polar Pca2₁ ZrO₂ containing Pb on 6.25% of cation sites together with compensating O-site vacancies on 3.12% of O sites, stress-free, one quasi-random Zr30Pb2O62 cell by hybrid DFT (HSE06) (remark: not checked against measurements) -> average high-frequency dielectric constant ε∞ 4.77
Hf₀.₅Zr₀.₅O₂:Er (6.25 cat%) in the monoclinic P21/c phase with compensating V_O on 1.56% of sites, stress-free, one quasi-random Hf15Zr15Er2O63 cell by DFT (PBEsol) (remark: not checked against measurements) -> average high-frequency dielectric constant ε∞ 5.03
La,Ge-codoped t-ZrO₂ (P42/nmc) with 6.25% La and 3.12% Ge on the cation sublattice and 1.56% of O sites vacant for charge compensation, stress-free, one quasi-random Zr29La2GeO63 cell by DFT (PBEsol) (remark: not checked against measurements) -> average high-frequency dielectric constant ε∞ 5.48
monoclinic (P21/c) ZrO2 with Al on 6.25% of the cation sites and compensating vacancies on 1.56% of the O sites, stress-free, one quasi-random Zr30Al2O63 cell by r²SCAN+rVV10 (remark: not checked against measurements) -> average high-frequency dielectric constant ε∞ 4.75
gadolinium and cerium co-doped monoclinic ZrO₂ (P21/c) on 6.25% and 3.12% of cation sites respectively, with 1.56% of O sites vacant for charge compensation, stress-free, one quasi-random Zr29Gd2CeO63 cell by DFT (PBEsol) (remark: not checked against measurements) -> average high-frequency dielectric constant ε∞ 5.32
ZrO₂ in the tetragonal P42/nmc phase with 6.25% germanium substitution on the cation sublattice, stress-free, one quasi-random Zr30Ge2O64 cell by r²SCAN+rVV10 (remark: not checked against measurements) -> average high-frequency dielectric constant ε∞ 5.04
monoclinic (P21/c) Hf0.5Zr0.5O2 with Cd on 9.38% of the cation sites and compensating vacancies on 4.69% of the O sites, stress-free, one quasi-random Zr15Hf14Cd3O61 cell by hybrid DFT (HSE06) (remark: not checked against measurements) -> average high-frequency dielectric constant ε∞ 4.31
tetragonal (P42/nmc) Hf0.5Zr0.5O2, clamped to the polar phase's (111) plane at -2% biaxial strain, in its own lowest orientation, one quasi-random Hf16Zr16O64 cell by DFT (r2SCAN) (remark: not checked against measurements; the tetragonal cell is distorted, and is tetragonal only on average) -> average high-frequency dielectric constant ε∞ 4.76